Calculated properties

## KCuNpCl6 (P-31c)
r2SCAN+U+rVV10 results
width of the fully spin-polarized energy window below the VBM: 0.11 eV
E_CBM(opposite spin) − E_CBM: 0.51 eV

## Co6 Ge2 P1 (#189)
r²SCAN results
unscreened intraband plasma energy: 2.35 eV
lowest bare plasma energy over all polarisations: 1.81 eV
lowest bulk plasmon energy: 20.83 eV
localised surface plasmon Q factor (−ε_1/ε_2) for 633 nm light: 0.07
solar absorptance of an opaque sample: 43 %
luminous transmittance of a 10 nm thick film: 23 %

## N4 Th3 (#166)
r²SCAN results
electron density-of-states effective mass: 3.2 m₀
effective density of states for electrons at T = 300 K: 1.4e+20 cm^-3
spacing of the two lowest CBs: 1.03 eV
m_h: 1.1 m₀
effective hole mass for density of states calculations: 3.6 m₀
effective density of states at the valence band edge at 300 K: 1.7e+20 cm^-3

## Ca3 Mg4 Zn4 (#71)
r²SCAN results
L*: 89
a* value: -3
yellowness (b*): 0.00
colour coordinate C* (CIELAB): 3

## Bi2 Cr1 Pd9 (#123)
r²SCAN results
occupation n_6p per Bi atom: 2.9
band center ε_6p − E_F of occupied Bi states: -4.60 eV

## Al2 Cu1 S4 (#121)
r²SCAN results
mean atomic volume: 20.3 Å³/atom

## Ca2 Ga1 In8 (#123)
r²SCAN results
ΔE_f: -0.28 eV/atom

## B1 Pd6 Sc2 (#166)
r²SCAN results
ratio of absorption cross-section to particle volume for a small sphere suspended in water at wavelengths of 400 to 700 nm: 11 μm²/μm³
ratio of absorption cross-section to particle volume for a small sphere suspended in water at wavelengths of 700 to 1350 nm: 4.6 μm²/μm³